DFT results

W(110) (clean surface), reaction Hf(NMe2)4 → Hf(NMe2)3* + NMe2* (Hf(NMe2)4 = tetrakis(dimethylamido)hafnium) at a full inhibitor layer of benzoic acid (bound by PhCOOH → C7H5O2* + ½ H2; 2.0 per nm²), 1.48 nm² cell, gas at 10 Pa by transition-state theory on r2SCAN+rVV10 (remark: not checked against measurements; the inhibitors move aside, over an unknown barrier; with estimated vibrations) -> log10 of the first-order pre-exponential factor for reaction of the adsorbed species in s⁻¹ at 250 °C 8.2, decadic logarithm of the rate coefficient in s⁻¹ for reaction out of the adsorbed state at 250 °C -13.0